Calculated properties

formula, space group, case, functional, remark, result
ordered LaPd2Zn1.5Hg0.5, C222, -, PBEsol, -, electronic density of states near the Fermi level (within about 0.4 eV) 0.487 states/eV per atom; Hill-averaged shear modulus GH 16.09 GPa; modulus of elasticity (Hill average) 45.73 GPa; max. Γ phonon freq. (computed cell) 211.2 1/cm; mixing energy relative to LaPd2Zn2 and LaPd2Hg2 in the I4/mmm structure 2.634 meV atom⁻¹; Hill-averaged Poisson ratio 0.421
alpha-PbO2, Pbcn, "Fe substituting for Pb, 12.5% Fe", r²SCAN+rVV10, -, cell spin magnetic moment 3.969 Bohr magnetons; largest single-site spin moment (m_max) 3.185 Bohr magnetons
Ru3TiSc2Si3 (010) surface, Amm2, film thickness 17.4 Å, r²SCAN, -, electronic density of states near the Fermi level (within about 0.2 eV) 0.485 states/eV per atom
Cu6Ni6RhCo, Pm, -, PET-OMat-S (machine-learned potential), -, ΔEf 0.03 eV/atom
InAlAsSb, P3m1, "neutral Al-on-Sb antisite, 36-atom cell, from the pure elements", SevenNet-0+D3(BJ) (machine-learned potential), -, ΔEf 1.54 eV
tetragonal strontium titanate, I4/mcm, "H on the O site (H_O) (6-fold site), 1 out of 24", r²SCAN, -, energy of substitution 4.35 eV
FeGaAl, I4mm, "neutral Fe vacancy, 27-atom cell, from the pure elements", r²SCAN+rVV10, -, ΔEf 1.15 eV
NiPd3S4, P42/m, -, PBEsol, doubtful: the gap is so narrow that the bands may be crossed or inverted, calculated band gap 0.12 eV
Sn2Mg2Ba, P4/nmm, -, r²SCAN+rVV10, -, ΔEf -0.60 eV/atom
Hg2Ca3As2P2, Cm, -, LDA, -, electronic density of states near the Fermi level (within about 0.4 eV) 0.122 states/eV per atom
PtGdSi (110) surface, I41md, film thickness 7.2 Å, HISS, -, work function Φ 3.88 eV
K4Cu2SbBi, Amm2, "Hg on the Cu site (Hg_Cu), 1 out of 8", r²SCAN, -, unit-cell parameter a 6.334 Å; length of lattice vector b 10.62 Å; c-axis lattice parameter 8.074 Å; ⟨d⟩ from the doped site to its 3 NNs 2.864 Å; volumetric strain based on volume per atom 1.894 %
Ni2Co5Mn, P4/mmm, "neutral Co vacancy (V_Co) (next to 8 Co and 4 Ni), 32-site supercell", r²SCAN, -, electronic density of states near the Fermi level (within about 0.4 eV) 0.812 states/eV per atom; DOS spin polarization near EF -63.61 %; cell spin magnetic moment 54.98 Bohr magnetons; largest single-site spin moment (m_max) 3.602 Bohr magnetons
ordered Mg0.25Hg0.25Zn0.5Se, I-4, -, LDA, -, ΔEf -0.67 eV/atom
Al4NiSc2Ge2 (001) surface, I4/mmm, film thickness 9.3 Å, HSEsol, doubtful: it includes the strain energy of another functional's geometry, surface energy per unit area 1.22 J/m²
ZnC4H2O4, C2/c, "P on the C site (P_C) (next to 1 H), dopant: P, 4.17%", PBEsol, -, calculated largest eigenvalue gap in the neighborhood of the Fermi level 1.483 eV; calculated energy of the lowest unoccupied state relative to the highest occupied state 0.786 eV